Simulation summary

Crystal, Symmetry, Case, Functional, Remark, Result
Rb2SiAs2, Ibam, T = 600 K, r2SCAN+rVV10, -, median speed (heat carriers along the worst direction) 1.3 km/s; median lifetime (heat carriers along the worst direction) 2.9 ps
MgNi2O3, Immm, -, r2SCAN+U, -, "rms displacement at 298 K (Mg, a) 0.063 Å; rms displacement at 298 K (Mg, b) 0.066 Å; rms displacement at 298 K (Mg, c) 0.065 Å; rms displacement at 298 K (Ni, a) 0.059 Å; rms displacement at 298 K (Ni, b) 0.058 Å; rms displacement at 298 K (Ni, c) 0.059 Å"
Mg4CdS5, I-4m2, -, DFT-r2SCAN, signs depend on the cell's orientation, piezoelectric stress coefficient (e15) -0.30 C/m²; piezoelectric stress coefficient (e31) -0.31 C/m²
BaGd2Sc2O7, P42/mnm, at 600 K, DFT-r2SCAN, -, frequency below which heat is carried (50%) 50 cm-1; frequency below which heat is carried (90%) 256 cm-1